Computed values

When an O atom (bonded to 2 In and 1 Ga; 3.23 Å from the defect) at interstitial H (charge -1; as H on metal; nearest metals In at 1.9 Å, In at 2.2 Å, In at 2.5 Å, In at 2.6 Å and Zn at 3.2 Å) in amorphous In-Ga-Zn-O (In:Ga:Zn = 4:1:1) is calculated with HSE06 on r²SCAN geometries (remark: such values missed their lab check; a learned potential made the glass; usually not the lowest form at this charge; includes a lasting rearrangement of the glass), the ¹⁷O quadrupolar coupling constant C_Q is 5.26 MHz.

We ran r²SCAN on an O atom (neighbours Ga at 1.89 Å (which has 4 O), In at 2.08 Å (4 O), In at 2.18 Å (5 O); 2.12 Å from the defect) at an O vacancy (charge +2; the missing O was bonded to 2 In and 1 Ga; nearest metals In at 2.2 Å, In at 2.4 Å, Ga at 2.8 Å, Ga at 3.1 Å and Ga at 3.4 Å) in amorphous In-Ga oxide (In:Ga = 1:1) (remark: such values missed their lab check; a learned potential made the glass; includes a lasting rearrangement of the glass) and found that its ¹⁷O quadrupolar coupling constant C_Q is 5.53 MHz and its quadrupolar asymmetry is 0.60.

We ran HSE06 on r²SCAN geometries on an O atom (bonded to 1 In and 2 Ga; 3.66 Å from the defect) at interstitial H (charge +1; as a hydroxyl; nearest metals Zn at 2.4 Å, Zn at 2.5 Å, Ga at 2.6 Å, Zn at 2.7 Å and In at 2.7 Å) in amorphous In-Ga-Zn-O (In:Ga:Zn = 1:3:2) (remark: such values missed their lab check; a learned potential made the glass) and found that its ¹⁷O quadrupolar coupling constant C_Q is 4.72 MHz.

When an O atom (bonded to 3 Ga; 2.21 Å from the defect) at an O vacancy holding one H (charge -1; as H on metal; the missing O was bonded to 1 In, 1 Ga and 2 Zn; nearest metals Ga at 1.2 Å, Ga at 1.7 Å, Ga at 2.8 Å, Zn at 3.0 Å and In at 3.3 Å) in a-InGaZnO4 (cooling rate 3 K/ps) is calculated with HSE06 on r²SCAN geometries (remark: such values missed their lab check; a learned potential made the glass; it may ionize in a larger cell; metals trap two of the electrons, and in HSE06 such forms are almost never as stable as charge +1), the ¹⁷O quadrupolar coupling constant C_Q is 6.02 MHz.

When an O atom (bonded to 1 In and 2 Zn; 1.83 Å from the defect) at interstitial H (charge +1; as a hydroxyl; nearest metals Zn at 2.3 Å, In at 2.7 Å, Zn at 2.7 Å, Zn at 2.8 Å and In at 2.8 Å) in non-crystalline In-Zn oxide of metal composition In:Zn = 1:3 is calculated with r²SCAN (remark: such values missed their lab check; a learned potential made the glass), the ¹⁷O quadrupolar coupling constant C_Q is 3.72 MHz and the quadrupolar asymmetry is 0.89.

We ran LAK on r²SCAN geometries on an O atom (bonded to 2 Ga; 3.99 Å from the defect) at an O vacancy holding one H (charge -1; as H on metal; the missing O was bonded to 2 Ga and 2 Zn; nearest metals Ga at 1.4 Å, Ga at 1.7 Å, Ga at 2.1 Å, Ga at 3.0 Å and Ga at 3.6 Å) in non-crystalline Ga-Zn oxide of metal composition Ga:Zn = 5:1 (remark: such values missed their lab check; a learned potential made the glass; metals trap two of the electrons, and in HSE06 such forms are almost never as stable as charge +1) and found that its ¹⁷O quadrupolar coupling constant C_Q is 5.47 MHz.

We ran r²SCAN on an O atom (bonded to 2 In and 1 Zn at 1.90 to 2.06 Å) in amorphous In-Ga-Zn-O (In:Ga:Zn = 3:1:2) (melt-quench model no. 3, without defects) (remark: such values missed their lab check; a learned potential made the glass) and found that its ¹⁷O quadrupolar coupling constant C_Q is 5.88 MHz and its quadrupolar asymmetry is 0.26.

We ran LAK on r²SCAN geometries on an O atom (bonded to 3 Zn; 2.20 Å from the defect) at an O vacancy holding two H (charge +2; as one H on metal and a hydroxyl; the missing O was bonded to 4 Zn; nearest metals Zn at 2.0 Å, Zn at 2.3 Å, Zn at 2.3 Å, Zn at 2.3 Å and Zn at 3.5 Å) in amorphous In-Ga-Zn-O (In:Ga:Zn = 1:1:4) (remark: such values missed their lab check; a learned potential made the glass) and found that its ¹⁷O quadrupolar coupling constant C_Q is 3.56 MHz.

When an O atom (bonded to 1 In, 1 Ga and 1 Zn; to 1 In, 1 Ga and 2 Zn without the defect; 2.57 Å from the defect) at an O vacancy holding one H (charge -1; as H on metal; the missing O was bonded to 2 In and 2 Zn; nearest metals Zn at 1.5 Å, In at 2.1 Å, In at 2.2 Å, Zn at 2.4 Å and In at 3.4 Å) in amorphous In-Ga-Zn-O (In:Ga:Zn = 2:1:1) is calculated with LAK on r²SCAN geometries (remark: such values missed their lab check; a learned potential made the glass; it may ionize in a larger cell; metals trap two of the electrons, and in HSE06 such forms are almost never as stable as charge +1), the ¹⁷O quadrupolar coupling constant C_Q is 5.31 MHz.

We ran r²SCAN on an O atom (bonded to 1 Ga and 2 Zn; 3.07 Å from the defect) at an O vacancy holding one H (charge +1; as H on metal; the missing O was bonded to 2 Ga and 1 Zn; nearest metals Ga at 1.8 Å, Zn at 2.0 Å, Ga at 2.5 Å, Zn at 3.1 Å and Ga at 3.3 Å) in non-crystalline Ga-Zn oxide of metal composition Ga:Zn = 2:1 (remark: such values missed their lab check; a learned potential made the glass) and found that its ¹⁷O quadrupolar coupling constant C_Q is 5.15 MHz and its quadrupolar asymmetry is 0.32.

We ran r²SCAN on an O atom (bonded to 1 In and 2 Ga; 3.72 Å from the defect) at an O vacancy (charge 0; the missing O was bonded to 3 Ga; nearest metals Ga at 1.4 Å, Ga at 1.5 Å, Ga at 2.3 Å, Ga at 2.7 Å and Ga at 3.4 Å) in non-crystalline In-Ga oxide of metal composition In:Ga = 1:5 (remark: such values missed their lab check; a learned potential made the glass; includes a lasting rearrangement of the glass) and found that its ¹⁷O quadrupolar coupling constant C_Q is 4.82 MHz and its quadrupolar asymmetry is 0.81.

When an O atom (bonded to 1 In, 1 Ga and 1 Zn; 2.67 Å from the defect) at interstitial H (charge -1; as H on metal; nearest metals In at 1.8 Å, In at 2.1 Å, Zn at 2.5 Å, Ga at 2.5 Å and Zn at 3.2 Å) in amorphous In-Ga-Zn oxide (In:Ga:Zn = 4:2:3) is calculated with LAK on r²SCAN geometries (remark: such values missed their lab check; a learned potential made the glass; usually not the lowest form at this charge), the ¹⁷O quadrupolar coupling constant C_Q is 5.57 MHz.

We ran r²SCAN on an O atom (bonded to 1 In and 3 Zn; 1.70 Å from the defect) at interstitial H (charge +1; as a hydroxyl; nearest metals Zn at 2.2 Å, Zn at 2.3 Å, Zn at 2.4 Å, In at 2.8 Å and In at 2.9 Å) in amorphous In-Ga-Zn oxide (In:Ga:Zn = 5:1:6) (remark: such values missed their lab check; a learned potential made the glass) and found that its ¹⁷O quadrupolar coupling constant C_Q is -3.08 MHz and its quadrupolar asymmetry is 0.87.

We ran HSE06 on r²SCAN geometries on an O atom (neighbours Zn at 1.96 Å (which has 4 O), Zn at 2.07 Å (4 O), In at 2.08 Å (5 O), In at 2.15 Å (5 O); 2.89 Å from the defect) at interstitial H (charge -1; as H on metal; nearest metals Ga at 1.6 Å, Zn at 2.1 Å, Zn at 3.0 Å, In at 3.2 Å and Zn at 3.3 Å) in amorphous In-Ga-Zn-O (In:Ga:Zn = 1:1:2) (remark: such values missed their lab check; a learned potential made the glass; usually not the lowest form at this charge; includes a lasting rearrangement of the glass) and found that its ¹⁷O quadrupolar coupling constant C_Q is 2.77 MHz and its quadrupolar asymmetry is 0.24.

When an O atom (bonded to 3 Ga; 2.42 Å from the defect) at an O vacancy holding one H (charge -1; as H on metal; the missing O was bonded to 3 Ga; nearest metals Ga at 1.3 Å, Ga at 1.6 Å, Ga at 2.6 Å, Ga at 3.5 Å and Ga at 3.5 Å) in amorphous Ga2O3 is calculated with r²SCAN (remark: such values missed their lab check; a learned potential made the glass; metals trap two of the electrons, and in HSE06 such forms are almost never as stable as charge +1), the ¹⁷O quadrupolar coupling constant C_Q is 5.97 MHz and the quadrupolar asymmetry is 0.54.

We ran LAK on r²SCAN geometries on an O atom (bonded to 3 In; 3.48 Å from the defect) at interstitial H (charge -1; as a hydroxyl; nearest metals Zn at 2.3 Å, In at 2.5 Å, Ga at 2.6 Å, In at 2.8 Å and In at 3.4 Å) in amorphous In-Ga-Zn-O (In:Ga:Zn = 3:2:1) (remark: such values missed their lab check; a learned potential made the glass; it may ionize in a larger cell; metals trap two of the electrons, and in HSE06 such forms are almost never as stable as charge +1) and found that its ¹⁷O quadrupolar coupling constant C_Q is 4.49 MHz.

When an O atom (bonded to 1 In and 2 Ga; 2.69 Å from the defect) at an O vacancy holding one H (charge +1; as H on metal; the missing O was bonded to 1 In and 2 Ga; nearest metals Ga at 1.7 Å, Ga at 1.9 Å, In at 2.2 Å, Ga at 3.4 Å and In at 3.4 Å) in amorphous In-Ga-Zn oxide (In:Ga:Zn = 1:4:1) is calculated with LAK on r²SCAN geometries (remark: such values missed their lab check; a learned potential made the glass), the ¹⁷O quadrupolar coupling constant C_Q is 4.43 MHz.

When an O atom (bonded to 2 In and 1 Ga at 1.85 to 2.24 Å) in amorphous In-Ga-Zn-O (In:Ga:Zn = 2:2:1) (melt-quench model no. 1, without defects) is calculated with LAK on r²SCAN geometries (remark: such values missed their lab check; a learned potential made the glass), the ¹⁷O quadrupolar coupling constant C_Q is 4.61 MHz.

When an O atom (bonded to 4 In; 3.57 Å from the defect) at interstitial H (charge -1; as H on metal; nearest metals In at 1.8 Å, In at 1.9 Å, Ga at 3.1 Å, Ga at 3.3 Å and In at 3.3 Å) in amorphous In-Ga-Zn-O (In:Ga:Zn = 10:1:1) is calculated with r²SCAN (remark: such values missed their lab check; a learned potential made the glass; usually not the lowest form at this charge; includes a lasting rearrangement of the glass), the ¹⁷O quadrupolar coupling constant C_Q is 2.64 MHz and the quadrupolar asymmetry is 0.74.

We ran LAK on r²SCAN geometries on an O atom (bonded to 4 In; 3.26 Å from the defect) (the lower in coupling of 2 such) at interstitial H (charge +1; as a hydroxyl; nearest metals In at 2.4 Å, In at 2.6 Å, In at 2.7 Å, In at 2.7 Å and Ga at 2.9 Å) in non-crystalline In-Ga oxide of metal composition In:Ga = 2:1 (remark: such values missed their lab check; a learned potential made the glass) and found that its ¹⁷O quadrupolar coupling constant C_Q is -1.87 MHz.

When an O atom (bonded to 1 In, 1 Ga and 2 Zn at 1.82 to 2.37 Å) in amorphous In-Ga-Zn-O (In:Ga:Zn = 1:2:1) (melt-quench model no. 3, without defects) is calculated with HSE06 on r²SCAN geometries (remark: such values missed their lab check; a learned potential made the glass), the ¹⁷O quadrupolar coupling constant C_Q is 3.75 MHz.

We ran LAK on r²SCAN geometries on an O atom (neighbours Ga at 1.94 Å (which has 5 O), In at 2.07 Å (5 O), In at 2.09 Å (5 O); 2.44 Å from the defect) at interstitial H (charge -1; as H on metal; nearest metals In at 1.8 Å, In at 2.3 Å, In at 2.4 Å, Zn at 2.7 Å and In at 3.4 Å) in amorphous In-Ga-Zn-O (In:Ga:Zn = 5:1:3) (remark: such values missed their lab check; a learned potential made the glass; usually not the lowest form at this charge; includes a lasting rearrangement of the glass) and found that its ¹⁷O quadrupolar coupling constant C_Q is 4.14 MHz and its quadrupolar asymmetry is 0.07.

When an O atom (bonded to 4 Zn; 2.57 Å from the defect) at an O vacancy holding one H (charge +1; as H on metal; the missing O was bonded to 4 Zn; nearest metals Zn at 1.8 Å, Zn at 1.8 Å, Zn at 2.4 Å, Zn at 2.9 Å and Zn at 3.1 Å) in non-crystalline In-Zn oxide of metal composition In:Zn = 1:5 is calculated with LAK on r²SCAN geometries (remark: such values missed their lab check; a learned potential made the glass), the ¹⁷O quadrupolar coupling constant C_Q is 2.58 MHz.

When an O atom (bonded to 4 In; 2.95 Å from the defect) at an O vacancy (charge +2; the missing O was bonded to 2 In and 1 Ga; nearest metals In at 2.5 Å, In at 2.6 Å, Ga at 2.9 Å, Ga at 3.1 Å and In at 3.5 Å) in amorphous In-Ga oxide (In:Ga = 3:1) is calculated with HSE06 on r²SCAN geometries (remark: such values missed their lab check; a learned potential made the glass), the ¹⁷O quadrupolar coupling constant C_Q is 2.26 MHz.